Task: estimate the revPBE result for orthorhombic GaNdO3 [Pnma] (remark: the highest polar mode's).
Answer: TO phonon at Γ 532 cm⁻¹